DFT results

Q: What does MACE-MPA-0 (machine-learned potential) give for Fe2Ga3 (P-3m1)?
A: The lowest zone-center optical phonon frequency (negative if imaginary) is 95.24 1/cm.

Q: What does DFT-LDA give for V_Ba (q = 0) (site 1 of 2) in Ba₃ZrTi₂O₉ (P3̄m1) (30-atom cell, from the pure elements) (remark: doubtful: it includes the strain energy of another functional's geometry)?
A: The formation enthalpy is 9.51 eV.

Task: estimate the HSE result for P_In (q = 0) (next to 2 P and 2 Sb) in In₅AlP₄Sb₂ (Pmm2) (24-atom cell).
Answer: computed largest energy gap near the Fermi level 0.476 eV, computed energy of the lowest unoccupied state relative to the highest occupied state 0.476 eV, net spin magnetisation per cell 0.000 μB and max. atomic spin moment m_s 0.000 μB

Q: What does HSE give for a slab cut parallel to the (010) plane of NiV₂Se₄ (about 8 Å thick)?
A: The workfunction is 5.09 eV.

Task: estimate the r²SCAN result for the (112̄0) IrNiSi₄ surface (R3̄m) (7.8 Å film).
Answer: specific surface energy 1.43 J/m^2

Q: What does DFT-LDA give for a slab cut parallel to the (100) plane of WRh₂Co (about 8 Å thick ({0001} on the underlying hexagonal axes), with Mo for the outermost Co) (remark: doubtful)?
A: The workfunction is 5.23 eV.

Task: estimate the GGA-PBEsol result for the (110) surface of Ti2CoPd (P4/mmm) (5.9 Å film).
Answer: average DOS within approximately ±0.2 eV of the Fermi level 1.175 states/eV per atom and max. atomic spin moment m_s 0.000 μB

Q: What does GGA-PBEsol give for the (112̄0) NaCu₄S₄ surface (P3̄m1) (3.8 Å film)?
A: The average DOS within approximately ±0.2 eV of the Fermi level is 0.279 states/eV per atom.

Q: What does r²SCAN give for Ta₃NbGa₂ (Amm2)?
A: The average DOS within approximately ±0.4 eV of the Fermi level is 0.765 states/eV per atom and the mixing enthalpy with respect to I4/mmm Nb₂Ga and I4/mmm Ta₂Ga is -0.400 meV per atom.

Q: What does PBEsol+DMFT give for MgMnRhPt (F4̄3m)?
A: The largest local d moment surviving at long times in the paramagnet is 3.906 μB and the instantaneous d-shell moment (maximum over sites) is 4.012 μB.

Task: estimate the optB88-vdW result for Br_Se (5-fold site) in IrIn₆Se₂S (P1) (1 in 6) (remark: doubtful: the average over energy may be far from the value at the Fermi level itself, and can even change the other way).
Answer: average DOS within approximately ±0.4 eV of the Fermi level 0.189 states/eV per atom

Q: What does GGA-PBEsol give for the (100) SrPd₂Si₂ surface (I4/mmm) (4.3 Å film) (remark: doubtful)?
A: The average DOS within approximately ±0.2 eV of the Fermi level is 0.674 states/eV per atom.

Q: What does r²SCAN give for the (0001) MgMn₂F₆ surface (R3̄) (20.3 Å film)?
A: The max. atomic spin moment m_s is 4.418 μB.

Q: What does vdW-DF2 give for Niᵢ (q = 0) in Hf₂Ni₂Si₃ (P2₁/m) (28-atom cell)?
A: The average DOS within approximately ±0.4 eV of the Fermi level is 0.400 states/eV per atom.

Task: estimate the HSE result for the (112̄0) LaY₂ScIn₄ surface (R3̄m) (13.1 Å film).
Answer: average DOS within approximately ±0.2 eV of the Fermi level 0.595 states/eV per atom

Q: What does PET-MAD-S 1.6 (machine-learned potential) give for Sc2ZrN3 (P-3m1)?
A: The elastic tensor component C44 is 168.4 GPa, the Hill-averaged Poisson ratio is 0.191, the longitudinal sound velocity v_l (polycrystalline) is 8.932 km/s, the shear sound speed (polycrystalline) is 5.520 km/s and the θ_D from elastic constants is 801.6 K.

Q: What does rMS-RPBEl give for Mn₄As₆S₃ (R3m) (remark: doubtful: the average over energy may be far from the value at the Fermi level itself, and can even change the other way)?
A: The average DOS within approximately ±0.4 eV of the Fermi level is 0.236 states/eV per atom.

Task: estimate the HSE result for Cs₂PdSe₂ (Immm).
Answer: Hill-averaged shear modulus G_H 11.21 GPa, VRH-averaged elastic modulus E 29.52 GPa, Hill-averaged Poisson ratio 0.316, longitudinal sound velocity v_l (polycrystalline) 2.788 km/s, shear sound speed (polycrystalline) 1.445 km/s and θ_D from elastic constants 150.4 K

Task: estimate the r²SCAN result for the (100) surface of beta-ZrSi (Cmcm) (9.3 Å film).
Answer: specific surface energy 2.43 J/m^2

Q: What does r²SCAN-L give for V_Na (q = 0) in Na₂UF₆ (P321) (27-atom cell)?
A: The net spin magnetisation per cell is 5 μB and the max. atomic spin moment m_s is 1.645 μB.

Q: What does r²SCAN+D3(BJ) give for a sheet of NiSe (R-3m) (2 layers)?
A: The average DOS within approximately ±0.2 eV of the Fermi level is 0.760 states/eV per atom.

Q: What does optB88-vdW give for the (112̄0) HfTiN₂ surface (R3̄m) (4.6 Å film)?
A: The workfunction is 3.65 eV.

Task: estimate the r²SCAN result for V_Cu (q = 0) in TaIr₂Cu (I4/mmm) (32-atom cell).
Answer: average DOS within approximately ±0.4 eV of the Fermi level 0.556 states/eV per atom

Q: What does MACE-MPA-0 (machine-learned potential) give for Ti₂GaSnGe₂ (P1)?
A: The average volume per atom is 17.1 Å^3/atom.